Calculated properties

| crystal | symmetry | system | theory | remark | result |
|---|---|---|---|---|---|
| MgSeO₃ | Pnma | C-on-O substitution (C_O), crystallographic site 8d, x/a = 0.18, y/b = 0.08, z/c = 0.36 | r2SCAN with HSE06 band edges | - | unpaired electrons (charge +4) 0.00; unpaired electrons (charge +2) 0.00; unpaired electrons (charge +1) 1; unpaired electrons (charge 0) 0.00; unpaired electrons (charge -1) 1; unpaired electrons (charge -2) 0.00 |
| InGaZnO₄ | P2/m | complex formed by a Ga monovacancy and a Sn-on-In substitution (V_Ga–Sn_In), ordered alloy | hybrid DFT (HSE06) | the host may rearrange around Sn_In–v_Ga(+1) | net spin moment (charge +1) 1 μB |